LiScB2C2 (P-6m2) | r2SCAN meta-GGA | mean atomic volume 8 Å³ per atom